Simulation summary

| Crystal | Space group | System | Method | Remark | Result |
|---|---|---|---|---|---|
| zincblende AlAs | F-43m | antisite Al on the As sublattice (Al_{As}), net spin 3 μB at charge +1 and 2 μB at charge 0 | DD-r2SCAN | - | (+1/0) level relative to the valence band maximum 0.84 eV; donor ionization energy (+1/0) 1.51 eV |
| silanol-terminated SiO2(101) in the α-cristobalite structure, αOH = 4.9 OH/nm² (single silanols only) | - | reaction O-SiH2(NEt2)* + O3 → O-SiH2(NEtCHMe-OOOH)* (oxidant's insertion; following O-H* + SiH2(NEt2)2 → O-SiH2(NEt2)* + HNEt2; the grafted Si is bonded to one O of the surface), 1.63 nm² cell | HSE06-D3(BJ)//r2SCAN+rVV10 with a CCSD(T) cluster correction | not checked against measurements; one determinant describes ozone poorly; other bonds change too | barrier height with respect to an intermediate 0.31 eV |
| CdI2-type HfS2 | - | Ar at an interstitial site (Ar_{i}) | r2SCAN+rVV10 with HSE06 band edges | the carriers may be the host's own; a lower state may be missing; a charge may not be stable; a further charge may be stable | most positive stable charge state 2 e; minimum stable charge q_min 0.00 e |
| individual Zn atom on the (100) surface of Fe | - | - | RPBE | - | shortest adatom–Fe bond length at the saddle point of the hop with the lowest activation energy 2.57 angstrom; elevation above the unadsorbed surface's outermost atom at the activated state of the easiest hop 2.27 angstrom; Bader charge at the transition state of the lowest-barrier hop -0.04 e; absolute Hirshfeld spin moment of the adatom at the saddle point of the easiest hop 0.13 μB |
| NiSi | Pnma | interstitial hydrogen paired with off-centre substitutional oxygen on the nickel site, MnP type structure, 96-site supercell, 2.53 Å apart, sharing no host neighbours, H beside 1 Si and 2 Ni, O beside 3 Si | RPBE on rescaled r2SCAN geometries | not checked against measurements; may include binding to the vacancy beside O | binding energy of the complex (positive if association is favoured) 0.413 eV |
| TiN/o-Hf0.5Zr0.5O2/TiN stack in short circuit ((001)-oriented Pca2_1 film, Ti-terminated (111) electrodes) | - | 8 cation planes thick, ordered alloy, rock-salt TiN strained to fit the film, abrupt single-domain model, polarization counted from cubic fluorite, with 1/2 N added for each outermost cation at its top interface, polarized away from the top interface | RPBE on r2SCAN+rVV10 geometries | the same calculation in HSE06 missed its lab check; the film became distorted at an interface | EC − EF at the interface that the polarisation points towards 0.30 eV |
| the reaction 1/2 [Cu(iPr-amd)]2(g) + 1/2 AlCl3(g) → Cu(s) + 1/2 AlCl(g) + CH3CH(CH3)NC(CH3)NC(CH3)CH3(g) + HCl(g) | - | iPr-amd: N,N'-diisopropylacetamidinate | rev-vdW-DF2 | this method missed its lab check, putting depositions too far uphill | E_elec(products) − E_elec(reactants) 2.21 eV; free energy of reaction, ΔGr, at 200 °C and a partial pressure of 1 bar for each gas 0.79 eV; free energy of reaction, ΔGr, at 300 °C and a partial pressure of 1 bar for each gas 0.53 eV; free energy of reaction, ΔGr, at 400 °C and a partial pressure of 1 bar for each gas 0.27 eV |
| OH⁻ attack on a Ti(OH)F2-OTi(OH)3 cluster representing TiO2 with Ti–O bond rupture in aqueous medium | - | 3 further explicit waters, etchant at 1 mol/L, hydrolysis | ωB97M-V/C-PCM//B3LYP-D4 | this method missed its lab check; includes the metal's uptake of water; the metal may hold too few waters; forms with a further bridge, which can be much lower, were left out | G_rel of the reactant complex (RC) at 25 °C, with the infinitely separated reactants set to zero -95.3 kJ mol⁻¹; ΔGTS relative to the free reactants for Ti–O bond scission at 25 °C -47.9 kJ mol⁻¹; relative Gibbs energy of the post-reaction complex (25 °C, separated reactants as zero) -66.3 kJ mol⁻¹ |
| bond-breaking step CH3OH* → CH3O* + hydrogen adatom on rhodium (211) with a preadsorbed CO density of 9.4 nm⁻² | - | 1.07 nm² cell | optB88-vdW//rev-vdW-DF2 | not checked against measurements | reaction energy relative to isolated adsorbed species, without coadsorbate interactions 0.37 eV |
| reaction Mo((CH3)3CN)2(N(CH3)2)2* → Mo(CH3C(CH2)(CH3)N)((CH3)3CN)(N(CH3)2)2* + H* on Mo(110) precovered with 2.3 (CH3)3CN per nm² | - | 1.75 nm² cell | harmonic transition-state theory on r2SCAN+rVV10//rev-vdW-DF2 | the same calculation in rev-vdW-DF2 missed its lab check on clean surfaces' barriers; may be too fast, as any rise to the separated fragments isn't counted | lg(k_fwd/s⁻¹) at 200 °C 7.1; lg(k_fwd/s⁻¹) at 300 °C 8.2; lg(k_fwd/s⁻¹) at 400 °C 9.0 |
| Ta(110) with 3.3 F per nm² on its terrace | - | etch step *TaO + *F → TaOF(g) (the Ta is an adatom, and takes F from the terrace), 1.23 nm² cell | r2SCAN+rVV10 | - | ZPVE correction to the reaction barrier -0.01 eV; zero-point vibrational energy correction to the reaction energy, final state the separated products -0.02 eV |
| (Sc, W) co-doped rutile TiO2 with 2 Sc and 1 W on Ti sites in 16 formula units | - | lowest arrangement found, stress-free, space group Cm, the ideal rutile cell's axes a ≤ b | LDA | the same calculation in PBEsol on the r2SCAN+rVV10 structure missed its lab check; the rutile cell can't hold a distortion that may lower it | a-axis high-frequency permittivity ε∞ 6.96; high-frequency dielectric constant along b 6.96; high-frequency dielectric constant along c 8.18 |
| In-Ga-O in the amorphous phase (In:Ga at. ratio 3:1) | - | O atom (bonded to 3 In at 2.04 to 2.15 Å) (the higher in coupling of 2 such), defect-free, quenched sample 6 | r2SCAN with semicore states | such values missed their lab check; a learned potential made the glass | C_Q (e²qQ/h) of ¹⁷O 5.79 MHz |
| Al(CH3)2Cl adsorbed on Al/Sc-terminated Al3Sc(111) precovered with 10.3 Sc per nm² | - | 1.16 nm² cell | RPBE//rev-vdW-DF2 | the same calculation in rev-vdW-DF2 missed its lab check on clean surfaces; the surface itself rearranges; the program warned about an electronic state; an adsorbed state may be short-lived; it may split as it lands | chemisorption or physisorption energy (negative if bound) -2.32 eV |
| m-ZrO2 | - | W replacing Zr (W_{Zr}), charge +1, spin 1/2, about C1 symmetry, nucleus: W with 7 O at 1.91 to 2.24 Å, part of the defect and with the most spin | HSE06 | transition-metal guests' couplings missed their lab check; much of the isotropic part may be the PAW potential's error; the PAW potential made test molecules' isotropic parts too large; the orbital term is left out, and may be large; the isotropic part lacks core polarization; in a test radical the isotropic part was over 25% off the all-electron value | isotropic hyperfine parameter a for ¹⁸³W -171 MHz |
| cubic Y2O3 | - | Al-Al pair (Al_{Y}–Al_{Y}), charge -1, spin 1/2, on the Y site with 6 O at a mean 2.28 Å and the Y site with 6 O at a mean 2.28 Å, about C1 symmetry, nucleus: Y with 6 O at 2.24 to 2.39 Å, 3.83 Å from the atom with the most spin | PBEsol on HSE06 geometries | - | Voronoi spin population of the atom 0.109 electrons |
| interstitial hydrogen in amorphous indium tin zinc oxide (In:Sn:Zn = 3:1:2) | - | - | DD-PBE0 | a learned potential made the glass; not checked against measurements; only 6 of 18 sites gave a value; in r2SCAN it would probably ionise first at some sites; a larger cell would probably lower r2SCAN's barrier at most sites | standard deviation over sites of the lowest single-hop barrier, charge -1, from H on metal to a hydroxyl 0.33 eV |
| interstitial W solute atom in hydrogenated amorphous silicon carbonitride SiCN:H (21% H) | - | charge +3, mean over cells' lowest sites | r²SCAN | the glass is a bond-switching model; the guest binds to a flaw of the glass in some cells | Bader charge of W 1.75 e; N↑ − N↓ 1 μB |
| an adatom of N on free-standing monolayer 1T-PtS2 | - | - | HSE06 | the same atoms are lower as another defect; such values missed their lab check | (+1/0) level relative to the valence band maximum 0.26 eV; donor ionization energy (+1/0) 2.43 eV; CTL (+1/0) w.r.t. vacuum -6.76 eV; acceptor ionization energy (0/-1) 1.62 eV; (0/-1) level's depth below the conduction band minimum 1.07 eV; CTL (0/-1) w.r.t. vacuum -5.40 eV |
| ZrSi2 | Cmcm | Cr on Zr's site, rich limits set by the pure elements or spontaneous vacancies, ignoring other compounds | r²SCAN | not checked against measurements; may not be converged with the cell's size | Cr impurity formation energy in the Zr-rich limit, referenced to bulk Cr 2.50 eV; Cr impurity formation energy in the Si-rich limit, referenced to bulk Cr 0.91 eV |
| bilayer of H-WSTe (S-W-Te from the bottom) on H-WSTe (Te-W-S from the bottom) sliding from AbA BcB to AbA CaC stacking | - | sites lettered from the bottom, anions in capitals | LDA | not checked against measurements | fixed lattice constant (a = a_monolayer) 3.300 angstrom; change in the vacuum-to-vacuum electric potential difference, top minus bottom 225.9 mV; switchable 2D polarisation (half the magnitude of the change in vertical dipole per unit area) 1.000 pC/m; sliding energy barrier 20.85 meV per unit cell; area-normalized sliding barrier 2.211 meV/Å²; peak shear stress between the layers 593 MPa |
| InAlP2 | P-4m2 | As replacing P (As_{P}) | HSE06 | - | only thermodynamically stable charge state 0.00 e |
| N2O* dissociation to N2* and O* on the Ir(111) surface at a Cp precoverage of 1.9 nm⁻² | - | 1.61 nm² cell | optB88-vdW//rev-vdW-DF2 | the same calculation in rev-vdW-DF2 missed its lab check on clean surfaces' barriers; the layer has a lower arrangement that the search missed; counts from the reactant's rearranged layer; the top may be too high, as its layer is in a higher form than the reactant's | activation barrier for the back reaction starting from separately adsorbed products 2.14 eV; saddle-point energy with respect to the gaseous reactant -0.80 eV |
| substitutional Nb at a top-layer Ni site of the Ni-terminated δ-Ni2Si(100) surface | - | axes b < a < c | rev-vdW-DF2 | - | Nb height above the topmost atoms of the clean surface 0.34 angstrom; Nb displacement from the ideal lattice site 0.34 angstrom; shortest d(Nb–Si) 2.52 angstrom; shortest d(Nb–Ni) 2.61 angstrom; Bader charge on Nb 0.85 e; largest host-lattice atomic displacement u_max 0.22 angstrom |
| interstitial hydrogen near the HfO2/Si(001) heterointerface | - | 0.7 Å into the amorphous HfO2 from interface 1, the upper (001) face of Si against HfO2, bonded to 1 O at charge +1, bonded to 1 Hf + 1 Si at charge -1 | r²SCAN | one site in one model; shallow levels aren't counted; its depth differs with its charge | charge state stable for all Fermi levels in the Si band gap 1 e |
| amorphous oxide with a metal composition of In:Ga:Zn = 10:1:1 | - | H on metal at an O vacancy holding two H (charge +2) | HSE06 on r2SCAN geometries | such values missed their lab check, which had only other elements; a learned potential made the glass; some sites include a lasting rearrangement of the glass | ²H quadrupole coupling e²qQ/h (C_Q), average magnitude over 7 sites 0.055 MHz; lowest absolute value of C_Q(²H) across 7 sites 0.023 MHz; largest absolute ²H quadrupole coupling constant C_Q among 7 sites 0.077 MHz; 1σ variation over 7 sites in the unsigned ²H NMR quadrupolar coupling C_Q 0.020 MHz |
| Ge(100)-(2×1), with one H on each dimer atom | - | etch step (*Ge)2Ge(OH)2 + HF(g) → (*Ge)GeF(OH)2 + *GeH (HF breaking the Ge-Ge back bond; once the site has reacted with 1 H2O), 1.28 nm² cell | HSE06-D3(BJ)//r2SCAN+rVV10 | not checked against measurements | ΔE_ads prior to reaction (< 0 when bound) -0.53 eV; E(product) − E(separated reactants) 0.00 eV |
| otherwise H-covered diamond(001)-2×1 | - | reaction B(CH3)3(g) → B(CH3)2* + CH3* (dissociative adsorption) at the two atoms of one dimer (bare C and bare C), 1.01 nm² cell | transition-state theory on rev-vdW-DF2//r2SCAN+rVV10 | r2SCAN+rVV10 missed its lab check on barriers | base-10 logarithm of the per-site rate (s⁻¹, per free site) of barrier crossing from the gas at 1 Torr and 700 °C -2.9; base-10 logarithm of the per-site rate (s⁻¹, per free site) of barrier crossing from the gas at 1 Torr and 900 °C -2.4; base-10 logarithm of the per-site rate (s⁻¹, per free site) of barrier crossing from the gas at 1 Torr and 1100 °C -2.1; log10 of the rate constant in s⁻¹ from the adsorbed state at 700 °C 6.8 |
| solid Cr(C5H7O3)3 (C5H7O3 has SMILES COC(=O)C=C(C)[O-]) | - | molecular crystal, space group P-1, 2 formula units per primitive cell, hypothetical packing copied from the Al analogue | rev-vdW-DF2 | this method missed its lab check on differences between like compounds; probably too high, as the crystal has no thermal expansion or disorder; a very soft mode may overstate the entropy and pressure | entropy of sublimation at 298 K and 1 bar 296 J/(mol K) |
| GaMe3 adsorbed on GaN(10-10), with one NH2 on each top Ga and one H on each top N | - | coverage 1.01 per nm², intact | r2SCAN+rVV10 | - | E_def,surf 0.37 eV; adsorbate strain energy (distortion/interaction analysis) 0.35 eV; interaction energy between the distorted adsorbate and distorted surface -1.90 eV; nonlocal vdW term of the adsorption energy -0.39 eV |
| TaC | Fm-3m | Be replacing Ta (Be_{Ta}) | r²SCAN | - | Bader charge on Be 1.71 e; local magnetic moment on Be 0 μB; Ω_rel -2.3 Å^3; minimum Be-C distance 1.88 angstrom |
| In-Zn-O in the amorphous phase (In:Zn at. ratio 1:1) | - | In atom (bonded to 6 O; 3.56 Å from the defect) at an O vacancy holding two H (charge +2; as one H on metal and a hydroxyl; the missing O was bonded to 3 In and 1 Zn; nearest metals Zn at 1.8 Å, In at 2.2 Å, In at 2.3 Å, In at 2.8 Å and In at 3.0 Å) | HSE06 on r2SCAN geometries | such values missed their lab check, which had only other elements; a learned potential made the glass | ¹¹⁵In quadrupolar coupling constant C_Q 250 MHz |